Computed values

NiPt₂Se₆ [R3̄]; r²SCAN+D3(BJ); calculated VBM–CBM gap: 0.00 eV
W₃NbC₂N₂ [Pmm2]; LAK; calculated VBM–CBM gap: 0.00 eV
Hg2SiGePAs3 [P1]; PBE0; calculated VBM–CBM gap: 0.95 eV
InAlSe₃ [C2/m]; SCAN; calculated VBM–CBM gap: 1.24 eV
In2BiSbS6 [Pmn21]; HSE06; calculated VBM–CBM gap: 2.07 eV
ScGaAlN₃ [P6₃mc]; r²SCANh; calculated VBM–CBM gap: 4.15 eV
MnCo₂Ga₃ [P4/mmm], -3.6% biaxial strain in the (110) plane; HSE06 (remark: doubtful: the cell isn't fully relaxed); calculated VBM–CBM gap: 0.00 eV
Zn₈S₆TeSe [Pm]; evGW0@r²SCAN; calculated VBM–CBM gap: 3.30 eV
Cu2ZnSiS3Se [Cm]; r²SCAN50; calculated VBM–CBM gap: 5.02 eV
ordered Zn₀.₅Cd₀.₅O [P4̄m2]; r2SCAN; calculated VBM–CBM gap: 0.36 eV
InBiO₄ [Cmmm], -1.5% biaxial strain in the (001) plane; LDA; calculated VBM–CBM gap: 0.00 eV
MgTaCo₂ [P4/mmm]; r²SCAN+SOC; calculated VBM–CBM gap: 0.00 eV